Calculated properties

Q: What does PET-OMat-S (machine-learned potential) give for In substituting for Ge in MgGePb2N4 (space group I-4) (1 in 4)?
A: The substitutional energy is 0.8 eV.

Q: What does PW91 give for Sb substituting for Zn in ZnGa2O4 (space group I41/amd) (1 in 4) (remark: doubtful: it includes the strain energy of another functional's geometry)?
A: The substitutional energy is 4.3 eV.

Q: What does PBE+D3(BJ) give for a lanthanum-on-zirconium substitution (La<sub>Zr</sub>) in ordered Zr<sub>0.5</sub>Ti<sub>0.5</sub>Se<sub>2</sub> (space group P2/m) (+2.4% (100) epitaxial strain, dopant fraction 1/4)?
A: The substitutional energy is 0.2 eV.

Task: estimate the LDA result for a niobium-on-molybdenum substitution (Nb<sub>Mo</sub>) in MoWGeSi<sub>3</sub> (space group P4mm) (1 of 4 replaced).
Answer: substitutional energy 0.0 eV